Ba2Ag4Zn2SiGe in Pmn21 (2 + 2 superlattice) was studied in PET-OMat-S (machine-learned potential) (remark: doubtful: it relaxed to a cell whose proportions differ from the given one's by over 8%), where its ΔH_f equals -0.20 eV/atom.
SrNiRuSi2 in I-4m2 was studied in SevenNet-0 (machine-learned potential), where its ΔH_f equals -0.67 eV/atom.
Within PET-OMat-S (machine-learned potential), Ti6NiPt in Pm-3 (1 + 1 superlattice) is found to have a ΔH_f of -0.42 eV/atom.
Within r²SCAN, Zn2Cd2S2SeTe in C2 (1 + 1 superlattice) is found to have a ΔH_f of -0.75 eV/atom.
YCoBi2 in P4/nmm was studied in r²SCAN (remark: doubtful: it includes the strain energy of another functional's geometry), where its ΔH_f equals -0.38 eV/atom.
RbCuC2 in P42/mmc was studied in PET-OMat-S (machine-learned potential), where its ΔH_f equals 0.21 eV/atom.
MgSiAsP in I212121 (1:1 superlattice) was studied in r2SCAN+D4, where its ΔH_f equals -0.47 eV/atom.
V2Ru2CoNiPt2 in Pmmm (2 + 2 superlattice) was studied in MACE-MPA-0 (machine-learned potential), where its ΔH_f equals -0.31 eV/atom.
Mn2Cu5Ni5 in Pmm2 (1:1 superlattice) was studied in DFT-LDA (remark: not the ground state; doubtful: it includes the strain energy of another functional's geometry), where its ΔH_f equals 0.14 eV/atom.
Within GGA-PBEsol, Mg3ZnSe2Te2 in Pmm2 is found to have a ΔH_f of -0.87 eV/atom.
Within r2SCAN+rVV10, Ta2Co in I4/mcm (remark: doubtful: it includes the strain energy of another functional's geometry) is found to have a ΔH_f of -0.19 eV/atom.
Within optPBE-vdW, LuScMn2Ru2Si4 in C222 (remark: doubtful: it includes the strain energy of another functional's geometry) is found to have a ΔH_f of -0.65 eV/atom.
Within GGA-PBEsol, VMoNi4 in Pmmm (1:1 superlattice) is found to have a ΔH_f of -0.18 eV/atom.
Within GGA-PBEsol, Ta2W in P4/mmm is found to have a ΔH_f of -0.07 eV/atom.
FePtNiCu in I-4m2 was studied in MS1, where its ΔH_f equals -0.22 eV/atom.
Within PET-OMat-S (machine-learned potential), W2C3 in Cmcm is found to have a ΔH_f of 0.84 eV/atom.
Within DFT-LDA, K2ScInO4 in P-6m2 (2:2 superlattice) (remark: doubtful: it includes the strain energy of another functional's geometry) is found to have a ΔH_f of -2.68 eV/atom.
SrMg2Cu in Cmcm was studied in r²SCAN, where its ΔH_f equals -0.09 eV/atom.
VPd2 in Immm was studied in SevenNet-l3i5 (machine-learned potential), where its ΔH_f equals -0.27 eV/atom.
Within MACE-MPA-0 (machine-learned potential), ScTi2Co in P21/m is found to have a ΔH_f of -0.19 eV/atom.
Ta2Nb2FePt in Cmme (1 + 1 superlattice) was studied in HSE, where its ΔH_f equals -0.10 eV/atom.
Within HSE, Mg2ZnAs2 in P3m1 is found to have a ΔH_f of -0.59 eV/atom.
Within DFT-LDA, Sc2NiPd in P4/mmm (1:1 superlattice) (remark: doubtful: it includes the strain energy of another functional's geometry) is found to have a ΔH_f of -0.71 eV/atom.
Within GGA-PBEsol, Hf2FeIr in Fm-3m is found to have a ΔH_f of -0.67 eV/atom.